First-principles data

formula, symmetry, functional, result
In3SnBi, P2_1/m, PBEsol, ΔE_f 0.00 eV per atom
Ta6FeP2, P-62m, r²SCAN+SOC, D(E) averaged from about 0.2 eV below to about 0.2 eV above E_F 0.646 states/eV per atom